Q: What does r2SCAN0 give for La₂Y₂O₄TeSe (space group Amm2) (remark: doubtful: it includes the strain energy of another functional's geometry)?
A: The E_mix (ref. LaYO₂Te and LaYO₂Se, both I4mm) is 6.997 meV per atom.